Simulation summary

[MACE-MPA-0 (machine-learned potential)] diamond (C), neutral C vacancy, 54-site supercell, all Δμ = 0 relative to the elemental phases: defect formation energy = 4.51 eV; vs lab value: C (graphite, P63/mmc): vacancy formation energy = 7 eV (for C)
[PET-OMat-S (machine-learned potential)] FeSi2 (P4/mmm), neutral B interstitial, 24-atom cell, from the pure elements: defect formation energy = 2.71 eV
[DFT-PBEsol] NiAgSrAs2 (I-4m2, No. 119), neutral Ag monovacancy, in-plane strain: +2% biaxial, plane: (001), cell size: 25 atoms, μi = μi(pure element): defect formation energy = -0.52 eV
[PET-OMAD-S (machine-learned potential)] PdAu (R-3m), neutral Pd vacancy, 32-atom cell, Pd-rich: defect formation energy = 1.35 eV
[DFT-PBE] MgZnGe2O6 (R3), neutral Mg-on-Zn antisite, 40-atom cell, from the pure elements (remark: doubtful: it includes the strain energy of another functional's geometry): defect formation energy = -2.56 eV
[PET-OMat-S (machine-learned potential)] Ge3Si3N8 (P-6, No. 174), neutral H interstitial, 28-site supercell, all Δμ = 0 relative to the elemental phases: defect formation energy = 0.99 eV
[PET-OMat-S (machine-learned potential)] CaFe2PAs (I4mm), neutral P-on-As antisite, 25-atom cell, from the pure elements: defect formation energy = -0.80 eV
[DFT-PBEsol] AlScCu2O4 (P2/m, No. 10), neutral O self-interstitial, 32-site supercell, all Δμ = 0 relative to the elemental phases: defect formation energy = -0.33 eV
[DFT-PBE] RuAlLa (Imma, No. 74), neutral Ru monovacancy, +2.25% biaxial strain in the (001) plane of the ordered structure, 24-atom supercell, referenced to the pure elements: defect formation energy = 0.96 eV
[PET-OMat-S (machine-learned potential)] AlB3P2Sb2 (Cmm2, No. 35), neutral Al monovacancy, 32-site supercell, all Δμ = 0 relative to the elemental phases: defect formation energy = 0.36 eV
[SevenNet-l3i5 (machine-learned potential)] Ga2Al2GeO8 (C2/m), neutral O interstitial, 39-atom cell, from the pure elements: defect formation energy = 2.53 eV
[DFT (LDA)] Al4Te2SeS (P3m1, No. 156), neutral Se on the S site, 32-site supercell, all Δμ = 0 relative to the elemental phases: defect formation energy = 0.32 eV